hexagonal ordered Cd0.75Zn0.25S (P63mc); r2SCAN+rVV10; bulk modulus: 67 GPa
cubic AcP (Fm-3m); r2SCAN+rVV10; bulk modulus: 71 GPa
rhombohedral Bi6UO12 (R-3); r2SCAN; bulk modulus: 55 GPa
orthorhombic CuGe3N4 (Aea2); r2SCAN+rVV10; bulk modulus: 156 GPa
rhombohedral Li2Mg3Ge2Te6 (R-3m); r2SCAN+rVV10; bulk modulus: 47 GPa
rhombohedral In4C6Te5 (R3m); r2SCAN+rVV10; bulk modulus: 47 GPa
monoclinic Li2Ca3NiO6 (C2/m); r2SCAN; bulk modulus: 108 GPa
Sr4Ca5MgTe10 (R-3m); r2SCAN; bulk modulus: 39 GPa
MgZnO2 (P3m1); PBEsol; bulk modulus: 131 GPa
rhombohedral CuBO2 (R-3m); r2SCAN+U; bulk modulus: 253 GPa
triclinic C11H9BN2F4 (P1); r2SCAN+rVV10; bulk modulus: 10 GPa
orthorhombic BNH2 (Pmma); r2SCAN+rVV10; bulk modulus: 38 GPa
orthorhombic Ta9Ir8AuGa2Ge7 (Imm2); r2SCAN; bulk modulus: 208 GPa
orthorhombic W3NiB3 (Cmcm); r2SCAN; bulk modulus: 352 GPa
hexagonal La3Cu4ScO8 (P63/mmc); r2SCAN; bulk modulus: 116 GPa
tetragonal MnFeO2 (I-42d); r2SCAN+U; bulk modulus: 122 GPa